Simulation summary

Compound  Symmetry  Case  Functional  Remark  Energy of formation for net charge 0 with the electron chemical potential at the VBM [eV]  Energy of formation for net charge -1 with the electron chemical potential at the VBM [eV]
YCN2F  P2_1/m, No. 11  interstitial fluorine (F_i), μi fixed by the host's decomposition phases  r2SCAN with HSE06 band edges  further charges may be stable  3.80  4.95